DFT results

At the HSE level, BaCaSnO4 [Cmcm] (lattice fixed to that of BaSrSnO4) (remark: without LO-TO splitting) shows a maximum zone-center phonon frequency (no LO-TO splitting) of 760 cm⁻¹.
At the HSE level, Nb4RuAlC2 [P-6m2] shows a volume of 14.0 A^3/atom.
At the OFR2 level, Au4In7Pd [P-43m] shows a volume of 22.4 A^3/atom.
According to GGA-PBEsol, V4GaGe [P4/mmm] (+1% biaxial strain in the (001) plane) has a lowest optical-branch frequency at the BZ center (negative for an imaginary mode) of 133.0 cm⁻¹.
According to SG4, ordered Ga0.2Al0.8N [Imm2] (+1% strain along [100], no Poisson relaxation) has a strain energy of 1.221 meV/atom and a uniaxial stress (+ tensile, − compressive) of 3.862 GPa.
At the PET-OMAD-S+D3(BJ) (machine-learned potential) level, CO2 [Pnma] (at 1 GPa) shows a lowest optical-branch frequency at the BZ center (negative for an imaginary mode) of 41.11 cm⁻¹.
According to r²SCAN, Ti3RhZn2 [P4mm] has a D(E) averaged from about 0.2 eV below to about 0.2 eV above E_F of 0.593 states/eV per atom, a Voigt–Reuss–Hill shear modulus of 59.86 GPa, an E_Hill of 157.2 GPa, an elastic constant C11 of 179.6 GPa, an elastic constant C12 of 130.8 GPa and an elastic constant C13 of 120.6 GPa.
According to SevenNet-0 (machine-learned potential), Nb2MoRu9 [P-3m1] has a volume of 14.8 A^3/atom.
According to GGA-PBEsol, Sc3TiIn4 [I4/mmm] (remark: doubtful: two programs disagree under PBEsol) has a highest spin magnetic moment among all atomic sites of 1.069 Bohr magnetons.
At the r²SCAN level, ScIr2In [Fm-3m] (on the lattice of ScNi2In) shows a D(E) averaged from about 0.2 eV below to about 0.2 eV above E_F of 0.111 states/eV per atom, an intraband plasma frequency ω_p (isotropic average) of 2.693 eV and a (ρλ)_avg over directions of 50.18 10⁻¹⁶ Ω m².
At the HSE level, FeSi2 [I4/mcm] (remark: not the ground state) shows a computed band gap of 0.00 eV. When FeSi2 (β, Cmce) is measured, the band gap is 0.85 eV (direct, approximate).
According to HSE, Ga4AlBN6 [R3] (+2% strain along [0001], no Poisson relaxation) has a computed band gap of 3.83 eV.
According to r²SCAN+SOC, Y2TiInN [P4/mmm] has a magnetization M of 0.36 μB/atom.
According to GGA-PBEsol, LiSr2AuO4 [P4/mmm] has a Voigt–Reuss–Hill shear modulus of 50.78 GPa, an E_Hill of 129.7 GPa, an elastic constant C11 of 241.6 GPa, an elastic constant C12 of 57.43 GPa and an elastic constant C13 of 33.21 GPa.
According to r²SCAN, pyrite-type PtSb2 [Pa-3] ((001) plane strained biaxially by -2.25%) has a ρ of 10.96 g/cm^3, a ⟨d_NN⟩ of 2.655 Å, a shortest Sb nearest-neighbour distance of 2.655 Å, a maximum first-shell Sb–neighbour separation r_max of 2.782 Å and a strain perpendicular to the (001) plane of 1.082 %. Experiment gives unstrained PtSb2 (geversite, Pa-3) a density of 10.91 g/cm³ (from X-ray cell).
At the MACE-MPA-0 (machine-learned potential) level, BaIrRh [Imma] shows a B_0 of 112 GPa.